{"formula": "4H-SiC(000-1) with each top C singly capped by H, 3.1 H per nm² of which are replaced by Cl", "case": "surface area of 0.98 nm² per cell", "xc": "r2SCAN+rVV10", "remark": "from a provisional projection; on the hexagonally stacked one of this polytype's two terraces", "average Cl–C ICOHP of added Cl bonded to 1 C [eV]": -7.03, "ICOBI-derived mean bond order of Cl–C bonds formed by added Cl having 1 C in the first coordination shell": 0.92}